Bi2OSe2 (space group P4/nmm, tetragonal), temperature: 300, carriers: electrons, doping: 19 by phonons at Γ and the response to a field (r²SCAN+rVV10) -> polar phonon's effective energy 21 meV
β-As2Te3 (space group R-3m, rhombohedral) by phonons at Γ and the response to a field (r²SCAN+rVV10) -> polar phonon's effective energy 19 meV
Sr2CaBN3 (space group P4/mmm, tetragonal) by phonons at Γ and the response to a field (r²SCAN) -> polar phonon's effective energy 40 meV
Ag2ZnGeTe4 (space group I-4, tetragonal), temperature: 600, carriers: electrons, doping: 19 by r²SCAN -> polar phonon's effective energy 19 meV, longitudinal modulus, as AMSET was given it 68 GPa
CuVO4 (space group Imma, orthorhombic) by phonons at Γ and the response to a field (r²SCAN+U+rVV10) -> polar phonon's effective energy 44 meV
Ba3In4O9 (space group R32, rhombohedral) by phonons at Γ and the response to a field (r²SCAN+rVV10) -> polar phonon's effective energy 38 meV
2H-AgAlO2, temperature: 300, carriers: electrons, doping: 19 by r²SCAN -> polar phonon's effective energy 58 meV, longitudinal modulus, as AMSET was given it 258 GPa
Sr2SiS4 (space group P2_1/m, monoclinic) by phonons at Γ and the response to a field (r²SCAN+rVV10) -> polar phonon's effective energy 22 meV
LiCd2InSe4 (space group Pmn21), temperature: 300, carriers: holes, doping: 19 by r²SCAN -> polar phonon's effective energy 25 meV, longitudinal modulus, as AMSET was given it 60 GPa
Cu2HgSiSe2S2 (space group C2, monoclinic), temperature: 600, carriers: electrons, doping: 19 by r²SCAN -> polar phonon's effective energy 16 meV, longitudinal modulus, as AMSET was given it 110 GPa
TiSnO4 (space group Cmmm) by phonons at Γ and the response to a field (r²SCAN+U) -> polar phonon's effective energy 77 meV
CsK(ClO4)2 (space group R-3m, rhombohedral) by phonons at Γ and the response to a field (r²SCAN) -> polar phonon's effective energy 14 meV